Computed values

r2SCAN predicts that CoPtNi2Si5 (space group Imm2, no. 44) (ε_biax = +4.5% in the (001) plane, all other strains zero) has a density of states within about 0.2 eV of the Fermi energy of 0.415 states/eV per atom, a strain energy per atom of 58.11 meV atom⁻¹ and an average of the two in-plane principal stresses (tension taken as positive) of 13.98 GPa.

r2SCAN gives Zr2WTi2C5 (space group R3m, no. 160) (-1% [0001] uniaxial strain) a density of states within about 0.2 eV of the Fermi energy of 0.230 states/eV per atom, a strain energy per atom of 1.627 meV atom⁻¹ and an applied uniaxial stress (σ > 0 for tension) of -4.449 GPa.